At the SCAN level, Ti in Fm-3m shows a C44 of 47.03 GPa.
At the PBE0 level, cubic TiSnBa2O6 in Fm-3m, No. 225 (-2% equibiaxial strain in (001)) shows a calculated E_gap of 5.19 eV.